Simulation summary

According to GGA-PBE, Cs2PbF6 [Fm-3m, #225] (on the lattice of Cs2GeF6) has a lowest zone-center optical phonon frequency (negative if imaginary) of 49.21 1/cm, an average ε_∞ of 2.269, a n_∞ (orientational average) of 1.506 and a birefringence n_∥ − n_⊥ relative to the optic axis of 0.000.
According to GGA-PBE, hafnium silicate [P-421m, #113] has a lowest zone-center optical phonon frequency (negative if imaginary) of 92.54 1/cm, an average ε_∞ of 4.313, a n_∞ (orientational average) of 2.077 and a birefringence n_∥ − n_⊥ relative to the optic axis of 0.103. Experiment gives HfSiO4 (phase not stated) an electronic permittivity of 3.8.
According to GGA-PBEsol, ordered Zn0.2Hg0.8S [I-4m2, #119] has a lowest zone-center optical phonon frequency (negative if imaginary) of 21.35 1/cm.
At the PET-OMAD-S (machine-learned potential) level, AuScSe2 [P3m1, #156] (+1.2% biaxial strain in the (11-20) plane) shows a lowest zone-center optical phonon frequency (negative if imaginary) of 61.56 1/cm.
At the GGA-PBE level, silicon clathrate VIII shows a lowest zone-center optical phonon frequency (negative if imaginary) of 117.7 1/cm and an average ε_∞ of 12.03. Measurements on Si (diamond, Fd-3m) find an electronic permittivity of 11.7 (300 K).
At the PET-OMat-S (machine-learned potential) level, Fe3Co2 [C2/m, #12] shows a lowest zone-center optical phonon frequency (negative if imaginary) of 198.4 1/cm.
At the GGA-PBE level, YScInN3 [P3m1, #156] shows a lowest zone-center optical phonon frequency (negative if imaginary) of 98.99 1/cm, an average ε_∞ of 9.373, a n_∞ (orientational average) of 3.062 and a birefringence n_∥ − n_⊥ relative to the optic axis of -0.062.
According to PBE+D4, Cd2SSe [P3m1] (+2.25% biaxial strain in the (0001) plane) has a lowest zone-center optical phonon frequency (negative if imaginary) of 32.34 1/cm.
According to PET-OMat-S (machine-learned potential), AuInSSe [R3m, #160] has a lowest zone-center optical phonon frequency (negative if imaginary) of -53.18 1/cm.
According to PET-OMat-S (machine-learned potential), HfTaCSi [R3m, #160] has a lowest zone-center optical phonon frequency (negative if imaginary) of 112.2 1/cm.
At the MACE-MPA-0 (machine-learned potential) level, SnTiO3 [Imma, #74] shows a lowest zone-center optical phonon frequency (negative if imaginary) of -171.1 1/cm.
At the GGA-PBE level, ScLuBiAlO6 [R3, #146] shows a lowest zone-center optical phonon frequency (negative if imaginary) of 108.7 1/cm.
At the PET-OMat-S (machine-learned potential) level, ordered Sn0.0625Si0.4375Ge0.5 [Pm, #6] shows a lowest zone-center optical phonon frequency (negative if imaginary) of 42.58 1/cm.
According to PET-MAD-S 1.6 (machine-learned potential), ordered Sc0.75Al0.25N [I4/mmm, #139] (-0.5% biaxial strain in the (001) plane) has a lowest zone-center optical phonon frequency (negative if imaginary) of 110.1 1/cm.
According to PET-OMat-S (machine-learned potential), TaHf2C2Si [P3m1, #156] has a lowest zone-center optical phonon frequency (negative if imaginary) of 49.99 1/cm.
At the GFN1-xTB (tight binding) level, B4NPAs2 [P-42m, #111] shows a lowest zone-center optical phonon frequency (negative if imaginary) of 207.0 1/cm.
At the GGA-PBEsol level, SnGe2SiO8 [C2] shows a lowest zone-center optical phonon frequency (negative if imaginary) of 73.32 1/cm, an average ε_∞ of 2.950 and a n_∞ (orientational average) of 1.718.
According to rigid-ion Morse (force field), rutile SnO2 [P42/mnm] has a lowest zone-center optical phonon frequency (negative if imaginary) of 171.4 1/cm.
At the MACE-MPA-0 (machine-learned potential) level, Y3AlN4 [R-3m] shows a lowest zone-center optical phonon frequency (negative if imaginary) of 95.40 1/cm.
At the GGA-PBE level, zirconium oxysulfide [F-43m, #216] shows a lowest zone-center optical phonon frequency (negative if imaginary) of -53.76 1/cm.
At the PET-OMat-S (machine-learned potential) level, ordered In0.5Al0.5P0.5Sb0.5 [Pmm2, #25] (-2% biaxial strain in the (001) plane) shows a lowest zone-center optical phonon frequency (negative if imaginary) of 62.41 1/cm.
According to GGA-PBE, ordered NaCl0.5Br0.5 [R-3m, #166] (remark: doubtful) has a lowest zone-center optical phonon frequency (negative if imaginary) of 85.52 1/cm.
At the MACE-MPA-0 (machine-learned potential) level, yttrium tantalate [P-4m2, #115] shows a lowest zone-center optical phonon frequency (negative if imaginary) of -147.0 1/cm.
At the GGA-PBEsol level, ScInN2 [R-3m] (+0.75% biaxial strain in the (0001) plane) shows a lowest zone-center optical phonon frequency (negative if imaginary) of 130.6 1/cm.
According to PBE+D3(BJ), α-tin monoxide (+3% biaxial strain in the (001) plane) has a lowest zone-center optical phonon frequency (negative if imaginary) of 104.2 1/cm.
According to LDA, smithsonite (zinc carbonate) [R-3c, #167] (at 5 GPa) has a lowest zone-center optical phonon frequency (negative if imaginary) of 137.8 1/cm.
According to GGA-PBEsol, YCuOS [Pmm2] (+1.6% biaxial strain in the (001) plane) has a lowest zone-center optical phonon frequency (negative if imaginary) of 87.86 1/cm.
At the GGA-PBE level, titanium monosilicide [Cmmm, #65] (-2% uniaxial strain along [100]) shows a lowest zone-center optical phonon frequency (negative if imaginary) of 111.7 1/cm.
At the PET-OMat-S (machine-learned potential) level, Mg3Cd4SeTe6 [Cm, #8] shows a lowest zone-center optical phonon frequency (negative if imaginary) of 30.26 1/cm.
According to CHGNet 0.3.0 (machine-learned potential), dhcp aluminum [P63/mmc, #194] (+3% biaxial strain in the (0001) plane) has a lowest zone-center optical phonon frequency (negative if imaginary) of 47.68 1/cm.
According to GGA-PBEsol, TiNF [F-43m] (on the lattice of HfNF) (remark: doubtful) has a lowest zone-center optical phonon frequency (negative if imaginary) of -158.8 1/cm.
At the r²SCAN level, BaLaAlO4 [I4mm, #107] shows a lowest zone-center optical phonon frequency (negative if imaginary) of 106.2 1/cm.